Computed values

According to SCAN+rVV10, Al₂AsGa₄P₅ in P1 (remark: doubtful: it includes the strain energy of another functional's geometry) has an energy of mixing from Ga6P5As and Al6P5As in the C2 structure of 5.225 meV/atom.